Calculated properties

## BaZnAl3 [I4mm, No. 107]
r2SCAN+SOC results
V/N: 22.7 Å³ per atom